## Al(acac)I2 adsorbed on Al-terminated θ-CuAl2(001), acac: acetylacetonate
r2SCAN+rVV10//rev-vdW-DF2 results
remark: the same calculation in rev-vdW-DF2 missed its lab check on binding energies; an adsorbate has partly split
ΔG_ads (harmonic approximation, 200 °C, 10 Pa): -0.73 eV
ΔG_ads (harmonic approximation, 300 °C, 10 Pa): -0.40 eV
ΔG_ads (harmonic approximation, 400 °C, 10 Pa): -0.08 eV

## RuAl growth by thermal ALD from ruthenium acetylacetonate, Ru(acac)3, and then AlH(CH₃)₂ on aluminum-terminated RuAl(100), doses: 10 Pa for 2 s then 100 Pa for 10 s, with 5 s purges, acac: acetylacetonate
a mean-field microkinetic model on RPBE//rev-vdW-DF2 (worse than guessing on published processes) results
remark: this model missed its lab check; the model has no sink for the precursor's carbon, so any that stays limits growth; saturation is unsure, as dense layers rebuild the surface; the cycles deposit an excess of the co-reactant's metal; the co-reactant alone keeps depositing its own metal
net Al growth per cycle at 300 °C: 6.5 atoms/nm²
net Ru growth per cycle at 300 °C: 0.00 atoms/nm²
net Al growth per cycle at 400 °C: 430 atoms/nm²
net Ru growth per cycle at 400 °C: 0.00 atoms/nm²

## H at the coincidence interface of Ru(0001) with Ta-terminated WC-type TaN(0001), one solute atom per 1.01 nm², matched at 16:13 surface cells, rotated by 13.9°, TaN strained by 2.2% and 2.2%
PBEsol results
remark: the same calculation in r2SCAN missed its lab check; an idealized interface, with no sites tried inside the TaN; the conductor would break within itself first
solute-induced change in the work of separation per solute atom in the Rice-Wang model, solute on the Ru side after fracture (negative = embrittling): -0.49 eV

## isolated neutral Zn–Mo atom pair, most stable electronic state found
scalar-relativistic r2SCAN results
highest occupied molecular orbital energy at a separation of 1.3 Å: -4.19 eV
highest occupied molecular orbital energy at a separation of 1.4 Å: -4.10 eV
highest occupied molecular orbital energy at a separation of 1.5 Å: -3.94 eV
highest occupied molecular orbital energy at a separation of 1.6 Å: -3.69 eV
highest occupied molecular orbital energy at a separation of 1.8 Å: -3.89 eV
highest occupied molecular orbital energy at a separation of 2 Å: -4.01 eV